First-principles data

Within r2SCAN, La3MgO (space group Pm-3m) is found to have a plasma energy of 4.4 eV, a root mean square Fermi speed of 0.53 ×10⁶ m/s, a states of both spins at Fermi level of 0.71 per eV per atom, an electron phonon coupling lambda of 0.44, a transport electron phonon coupling of 0.43 and a phonon energy below which half of the transport coupling lies of 10 meV.
ZnBeSe2 (space group Cm) (temperature: 600 K) was studied in r2SCAN, where its lattice thermal conductivity within one 100 nm grain (a) equals 3.6 W/(m K), its lattice thermal conductivity within one 100 nm grain (b) equals 5.4 W/(m K) and its lattice thermal conductivity within one 100 nm grain (c) equals 4.0 W/(m K).
Within r2SCAN + spin-orbit coupling, electron transport in ordered MoSe0.5S1.5 (space group P3m1) (remark: The undoped crystal's own electrons and holes change the coefficient by 10 μV/K or more up to 10¹⁹ per cm³ at 900 K, and the second set's often at heavier doping and lower temperature too. Those values hang on the gap, and on giving electrons and holes the same relaxation time. r2SCAN usually makes a gap too narrow. HSE06 gives these bands a gap of 1.16 eV) is found to have a highest power factor over relaxation time (300 K) of 13 ×10¹⁰ W/(m K² s), a highest power factor over relaxation time (600 K) of 36 ×10¹⁰ W/(m K² s) and a highest power factor over relaxation time (900 K) of 55 ×10¹⁰ W/(m K² s).
ZnIn2CrO6 (space group P1) (temperature: 600 K) was studied in r2SCAN+U, where its lattice thermal conductivity equals 2.7 W/(m K), its isotopically pure lattice thermal conductivity equals 2.7 W/(m K), its lattice thermal conductivity in 100 nm grains equals 2.2 W/(m K), its lattice thermal diffusivity equals 0.79 mm²/s, its isochoric heat capacity equals 3.43 MJ/(m³ K) and its heat capacity weighted anharmonic linewidth percent of frequency equals 5.6.
Within r2SCAN, ordered Sn0.75Ge0.25O2 (space group Immm) is found to have a compliances at 0 K (S11) of 2.87 1/TPa, a compliances at 0 K (S22) of 2.92 1/TPa, a compliances at 0 K (S33) of 2.63 1/TPa, a compliances at 0 K (S12) of -1.19 1/TPa, a compliances at 0 K (S13) of -0.86 1/TPa and a compliances at 0 K (S23) of 0.32 1/TPa.
Within r2SCAN, Cu2GeO3 (space group Cc) is found to have an elastic constant (C44) of 32.1 GPa, an elastic constant (C55) of 32.8 GPa, an elastic constant (C66) of 29.4 GPa, an elastic constant (C15) of 7.2 GPa, an elastic constant (C25) of -2.7 GPa and an elastic constant (C35) of -3.2 GPa.
Electron transport in K2PdF6 (space group P-3m1) was studied in r2SCAN + spin-orbit coupling, where its Seebeck coefficient at 600 K (doping 1e+18 per cm³) equals -832 μV/K, its Seebeck coefficient at 600 K (doping 1e+19 per cm³) equals -633 μV/K, its Seebeck coefficient at 600 K (doping 1e+20 per cm³) equals -434 μV/K and its Seebeck coefficient at 600 K (doping 1e+21 per cm³) equals -234 μV/K.
KAg2NbSe4 (space group Ama2) was studied in r2SCAN+rVV10, where its volume equals 29.0 Å³ per atom.